Computed values

When C2H6N4Se2 (P21/c) (at 3 GPa) is calculated with BEEF-vdW, the harmonic average of the effective mass of holes over crystal directions is 1.404 mₑ.
When Na3SeO4F (I4/mcm) is calculated with PBEsol (remark: doubtful), the harmonic average of the effective mass of holes over crystal directions is 2.374 mₑ.
When Cd2PbS3 (P3m1) is calculated with GLLB-SC, the harmonic average of the effective mass of holes over crystal directions is 0.950 mₑ.
We ran PBEsol on SrLi2Na2P2 (R-3m) (remark: doubtful) and found that its harmonic average of the effective mass of holes over crystal directions is 0.403 mₑ.
When Ga4In3P6As (Cm) is calculated with PBEsol, the harmonic average of the effective mass of holes over crystal directions is 0.155 mₑ.
When C6Al2Cl10N2S4 (P-1) (at 1 GPa) is calculated with rVV10 (remark: doubtful), the harmonic average of the effective mass of holes over crystal directions is 2.684 mₑ.
We ran PBEsol on GaAl5P5As (Pmm2) ([001]–[010] shear strain: +6.75%) and found that its harmonic average of the effective mass of holes over crystal directions is 0.313 mₑ, its E(ε) − E(0) is 17.32 meV atom⁻¹ and its shear stress τ is 3.955 GPa.
When La2SiO5 (C2/c) is calculated with r2SCAN, the harmonic average of the effective mass of holes over crystal directions is 2.154 mₑ.
We ran rev-vdW-DF2 on PtZrS4 (P2/m) (+1% biaxial strain parallel to (100)) and found that its harmonic average of the effective mass of holes over crystal directions is 0.573 mₑ, its E(ε) − E(0) is 1.615 meV atom⁻¹ and its mean biaxial stress (tension positive) is 1.342 GPa.
We ran r2SCAN+D4 on ZnCdMg4S6 (P2/m) (at 2 GPa) and found that its harmonic average of the effective mass of holes over crystal directions is 0.766 mₑ.
We ran rVV10 on C20H14N2 (P-1) (at 3 GPa) and found that its harmonic average of the effective mass of holes over crystal directions is 2.467 mₑ.
We ran r2SCAN+D3(BJ) on Hf2PtS4Se2 (Cm) and found that its harmonic average of the effective mass of holes over crystal directions is 0.474 mₑ.
We ran MVS on ordered SrSe0.25Te0.75 (Cmmm) (uniaxial strain ε = +2.4% along [100]) and found that its harmonic average of the effective mass of holes over crystal directions is 0.460 mₑ.
When Ge3Cl4Br2 (P-3m1) is calculated with SCAN+rVV10 (remark: doubtful), the harmonic average of the effective mass of holes over crystal directions is 1.231 mₑ.
When PtLi2Br6 (Fm-3m) is calculated with PBEsol (remark: doubtful), the harmonic average of the effective mass of holes over crystal directions is 0.929 mₑ.
When Lu2OS2 (P21/c) (at 10 GPa) is calculated with PBEsol, the harmonic average of the effective mass of holes over crystal directions is 0.631 mₑ.
We ran HSE06 on InCs2Cl5 (P4/mmm) (uniaxial strain ε = +1% along [100]) (remark: doubtful) and found that its harmonic average of the effective mass of holes over crystal directions is 1.941 mₑ.
When GaInSSe (Pmn21) (-1% biaxial strain parallel to (001)) is calculated with LDA (remark: doubtful: it relaxed to a cell whose proportions differ from the given one's by over 8%), the harmonic average of the effective mass of holes over crystal directions is 0.330 mₑ, the E(ε) − E(0) is 1.042 meV atom⁻¹ and the mean biaxial stress (tension positive) is -0.775 GPa.
When zircon-type ScPO4 (uniaxial strain ε = +0.8% along [100]) is calculated with PBEsol (remark: doubtful), the harmonic average of the effective mass of holes over crystal directions is 2.509 mₑ.
We ran rVV10 on C13H10P4O5 (C2) (remark: doubtful) and found that its harmonic average of the effective mass of holes over crystal directions is 2.923 mₑ.
We ran LDA on BiCsTe2 (R3m) (remark: doubtful) and found that its harmonic average of the effective mass of holes over crystal directions is 1.620 mₑ.
When CoI3 (C2/m) (uniaxial strain ε = +0.8% along [010]) is calculated with LDA, the harmonic average of the effective mass of holes over crystal directions is 1.290 mₑ, the E(ε) − E(0) is 0.388 meV atom⁻¹ and the uniaxial tensile stress (negative in compression) is 0.559 GPa.
We ran HSE06+D3 on CSe2 (P42/mnm) (at 3 GPa) (remark: doubtful) and found that its harmonic average of the effective mass of holes over crystal directions is 0.539 mₑ.
We ran PBEsol+D3 on In4CdP4S (R3m) (+2% biaxial strain parallel to (0001)) and found that its harmonic average of the effective mass of holes over crystal directions is 0.129 mₑ.
When C3H5N9 (P-1) (-1% biaxial strain parallel to (001)) is calculated with r2SCAN, the harmonic average of the effective mass of holes over crystal directions is 5.471 mₑ.
When Pt3SnS8 (C2/m) (+2.4% (100) biaxial strain, out-of-plane dimension fixed) is calculated with r2SCAN+rVV10 (remark: doubtful), the harmonic average of the effective mass of holes over crystal directions is 1.496 mₑ.
We ran r2SCAN+D3(BJ) on BiN9 (R-3) (remark: doubtful) and found that its harmonic average of the effective mass of holes over crystal directions is 2.969 mₑ.
When Ga2ScYO6 (P-3) is calculated with PBEsol, the harmonic average of the effective mass of holes over crystal directions is 1.703 mₑ.
We ran SCAN on Zn5BeSe2Te4 (P3m1) and found that its harmonic average of the effective mass of holes over crystal directions is 0.294 mₑ.
When Ba3SSe2 (Immm) ([001]–[100] shear strain: +1.5%) is calculated with r2SCAN, the harmonic average of the effective mass of holes over crystal directions is 0.565 mₑ, the E(ε) − E(0) is 0.950 meV atom⁻¹ and the shear stress τ is 0.572 GPa.
When cubic TlBr (Pm-3m) is calculated with r2SCAN, the harmonic average of the effective mass of holes over crystal directions is 0.412 mₑ. In experiments on it, the hole mass is 0.7 m_e (cubic, polaron).
When Sr2SeI2 (P-3m1) is calculated with MVS, the harmonic average of the effective mass of holes over crystal directions is 0.772 mₑ and the 50th-percentile optical transition energy is 7.696 eV.